Computed values

Crystal & Space group & Theory & Remark & Formation enthalpy [eV/atom] \\
\hline
BaSrZnCd3Al2Si2 & P1 & r2SCAN meta-GGA & - & -0.29 \\
SnAgSc & P63mc & r²SCAN+SOC & - & -0.52 \\
Au4CaSb2 & R-3m & r2SCAN meta-GGA & - & -0.32 \\
Hf3Sb & Pm-3m & HSE06 hybrid DFT & doubtful: it includes the strain energy of another functional's geometry & -0.29 \\
InCaNaF6 & P3 & MS2 & doubtful: it includes the strain energy of another functional's geometry & -2.97 \\
Ga2ZnCuLa & I-4m2 & r2SCAN meta-GGA & - & -0.54 \\
Sn3Ge5 & P-43m & MS1 & - & 0.05 \\
BiSb3STe5 & Pm & SevenNet-0+D3(BJ) (machine-learned potential) & - & -0.21 \\